crystal; space group; theory; energy of formation [eV/atom]
Bi4Sb4S6Te5Se; Pm; MACE-MPA-0+D3(BJ) (machine-learned potential); -0.33
Pb6S3SeTe2; P2/m, monoclinic; DFT-PBE; -0.47